Computed values

r2SCAN meta-GGA run on ω-FeCu2Al7 finished: ε″ (interband, 0.5 eV) = 69, ε″ (interband, 0.75 eV) = 43, ε″ (interband, 1 eV) = 36, ε″ (interband, 1.25 eV) = 34, ε″ (interband, 1.5 eV) = 31, ε″ (interband, 2 eV) = 37
r2SCAN meta-GGA run on In2Ga3Sn2 in P-1 finished: ε″ (interband, 3 eV) = 11, ε″ (interband, 5 eV) = 2.9
r2SCAN meta-GGA run on ErNiGe3 in Cmmm, No. 65 finished: ε″ (interband, 3 eV) = 15, ε″ (interband, 5 eV) = 11
r2SCAN meta-GGA run on GaAl2 in Pnma, No. 62 finished: ε″ (interband, 3 eV) = 5.8, ε″ (interband, 5 eV) = 1.1
r2SCAN meta-GGA run on ThOs2 in Fd-3m, No. 227 finished: ε″ (interband, 3 eV) = 20, ε″ (interband, 5 eV) = 13
r2SCAN meta-GGA run on SrAgAuSn2 in I-4m2 finished: ε″ (interband, 0.5 eV) = 20, ε″ (interband, 0.75 eV) = 17, ε″ (interband, 1 eV) = 10, ε″ (interband, 1.25 eV) = 9.3, ε″ (interband, 1.5 eV) = 7.7, ε″ (interband, 2 eV) = 12
r2SCAN meta-GGA run on Sc3Ti2NbN6 in C2/m, No. 12 finished: ε″ (interband, 0.5 eV) = 48, ε″ (interband, 0.75 eV) = 17, ε″ (interband, 1 eV) = 6.6, ε″ (interband, 1.25 eV) = 18, ε″ (interband, 1.5 eV) = 8.6, ε″ (interband, 2 eV) = 3.5
r2SCAN meta-GGA run on LaPdP in P-6m2, No. 187 finished: ε″ (interband, 3 eV) = 12, ε″ (interband, 5 eV) = 10
r2SCAN meta-GGA run on Ta3S4 in P63/m, No. 176 finished: ε″ (interband, 3 eV) = 11, ε″ (interband, 5 eV) = 6.8
r2SCAN meta-GGA run on Zr3TiSb4 in R3 finished: ε″ (interband, 3 eV) = 15, ε″ (interband, 5 eV) = 14
r2SCAN meta-GGA run on Zr5PdZn4 in P4/mmm finished: ε″ (interband, 0.5 eV) = 49, ε″ (interband, 0.75 eV) = 52, ε″ (interband, 1 eV) = 39, ε″ (interband, 1.25 eV) = 31, ε″ (interband, 1.5 eV) = 26, ε″ (interband, 2 eV) = 24
r2SCAN meta-GGA run on Ca2Pt3CuSb4 in P-4m2, No. 115 finished: ε″ (interband, 3 eV) = 12, ε″ (interband, 5 eV) = 7.8
r2SCAN meta-GGA run on FeRhAu in Cmcm, No. 63 finished: ε″ (interband, 3 eV) = 18, ε″ (interband, 5 eV) = 5.5
r2SCAN meta-GGA run on SrRh2SnAs in P4/nmm, No. 129 finished: ε″ (interband, 0.5 eV) = 74, ε″ (interband, 0.75 eV) = 37, ε″ (interband, 1 eV) = 33, ε″ (interband, 1.25 eV) = 21, ε″ (interband, 1.5 eV) = 17, ε″ (interband, 2 eV) = 12
r2SCAN+rVV10 run on La3Ge3Cl2 in C2/m, No. 12 finished: ε″ (interband, 0.5 eV) = 17, ε″ (interband, 0.75 eV) = 11, ε″ (interband, 1 eV) = 9.8, ε″ (interband, 1.25 eV) = 7.4, ε″ (interband, 1.5 eV) = 6.9, ε″ (interband, 2 eV) = 9.5
r2SCAN meta-GGA run on Ti2AlN in R3m, No. 160 finished: ε″ (interband, 0.5 eV) = 22, ε″ (interband, 0.75 eV) = 21, ε″ (interband, 1 eV) = 26, ε″ (interband, 1.25 eV) = 24, ε″ (interband, 1.5 eV) = 24, ε″ (interband, 2 eV) = 17
r2SCAN meta-GGA run on CaPt4Al6 in P-6m2, No. 187 finished: ε″ (interband, 0.5 eV) = 70, ε″ (interband, 0.75 eV) = 62, ε″ (interband, 1 eV) = 62, ε″ (interband, 1.25 eV) = 38, ε″ (interband, 1.5 eV) = 18, ε″ (interband, 2 eV) = 9.3
r2SCAN meta-GGA run on La2Pt3 in Fdd2, No. 43 finished: ε″ (interband, 0.5 eV) = 81, ε″ (interband, 0.75 eV) = 50, ε″ (interband, 1 eV) = 37, ε″ (interband, 1.25 eV) = 33, ε″ (interband, 1.5 eV) = 24, ε″ (interband, 2 eV) = 19
r2SCAN+rVV10 run on K3Pd3As2 in R-3m, No. 166 finished: ε″ (interband, 0.5 eV) = 35, ε″ (interband, 0.75 eV) = 18, ε″ (interband, 1 eV) = 11, ε″ (interband, 1.25 eV) = 9.5, ε″ (interband, 1.5 eV) = 8.4, ε″ (interband, 2 eV) = 3.7
r2SCAN meta-GGA run on Zr2Ag2GeSiAs2 in P-4m2 finished: ε″ (interband, 0.5 eV) = 27, ε″ (interband, 0.75 eV) = 22, ε″ (interband, 1 eV) = 23, ε″ (interband, 1.25 eV) = 22, ε″ (interband, 1.5 eV) = 23, ε″ (interband, 2 eV) = 20
r2SCAN+rVV10 run on TiS5 in Cmcm, No. 63 finished: ε″ (interband, 3 eV) = 8.3, ε″ (interband, 5 eV) = 9.1
r2SCAN meta-GGA run on Ca3Cu4Ga4 in I-43m, No. 217 finished: ε″ (interband, 0.5 eV) = 58, ε″ (interband, 0.75 eV) = 30, ε″ (interband, 1 eV) = 30, ε″ (interband, 1.25 eV) = 26, ε″ (interband, 1.5 eV) = 28, ε″ (interband, 2 eV) = 18
r2SCAN meta-GGA run on YAuIn2 in I4/mmm finished: ε″ (interband, 3 eV) = 9.3, ε″ (interband, 5 eV) = 6.2
r2SCAN meta-GGA run on Y3RhPd2InSn2 in Amm2, No. 38 finished: ε″ (interband, 0.5 eV) = 23, ε″ (interband, 0.75 eV) = 14, ε″ (interband, 1 eV) = 17, ε″ (interband, 1.25 eV) = 23, ε″ (interband, 1.5 eV) = 19, ε″ (interband, 2 eV) = 17
r2SCAN meta-GGA run on YMn3Ni2 in Cmmm finished: ε″ (interband, 0.5 eV) = 75, ε″ (interband, 0.75 eV) = 49, ε″ (interband, 1 eV) = 40, ε″ (interband, 1.25 eV) = 31, ε″ (interband, 1.5 eV) = 27, ε″ (interband, 2 eV) = 20
r2SCAN meta-GGA run on TaPd6Te in P4/mmm, No. 123 finished: ε″ (interband, 0.5 eV) = 55, ε″ (interband, 0.75 eV) = 23, ε″ (interband, 1 eV) = 18, ε″ (interband, 1.25 eV) = 22, ε″ (interband, 1.5 eV) = 28, ε″ (interband, 2 eV) = 27
r2SCAN+rVV10 run on LaCu2Sb2O4Te2 in I4/mmm finished: ε″ (interband, 0.5 eV) = 8.8, ε″ (interband, 0.75 eV) = 6.9, ε″ (interband, 1 eV) = 18, ε″ (interband, 1.25 eV) = 8.4, ε″ (interband, 1.5 eV) = 5.0, ε″ (interband, 2 eV) = 5.2
r2SCAN meta-GGA run on ZrTiCo in P4/nmm, No. 129 finished: ε″ (interband, 3 eV) = 25, ε″ (interband, 5 eV) = 9.0
r2SCAN meta-GGA run on SrScPd2 in P4/mmm finished: ε″ (interband, 0.5 eV) = 24, ε″ (interband, 0.75 eV) = 32, ε″ (interband, 1 eV) = 26, ε″ (interband, 1.25 eV) = 23, ε″ (interband, 1.5 eV) = 16, ε″ (interband, 2 eV) = 11
r2SCAN meta-GGA run on Ce2Ir2Pb in P4/mbm, No. 127 finished: ε″ (interband, 0.5 eV) = 67, ε″ (interband, 0.75 eV) = 44, ε″ (interband, 1 eV) = 35, ε″ (interband, 1.25 eV) = 35, ε″ (interband, 1.5 eV) = 42, ε″ (interband, 2 eV) = 31
r2SCAN meta-GGA run on Pd5Ge in C2/m, No. 12 finished: ε″ (interband, 0.5 eV) = 68, ε″ (interband, 0.75 eV) = 47, ε″ (interband, 1 eV) = 37, ε″ (interband, 1.25 eV) = 31, ε″ (interband, 1.5 eV) = 23, ε″ (interband, 2 eV) = 16
r2SCAN+rVV10 run on Nb2MoS6 in C2/m finished: ε″ (interband, 0.5 eV) = 13, ε″ (interband, 0.75 eV) = 9.9, ε″ (interband, 1 eV) = 8.5, ε″ (interband, 1.25 eV) = 8.1, ε″ (interband, 1.5 eV) = 6.9, ε″ (interband, 2 eV) = 14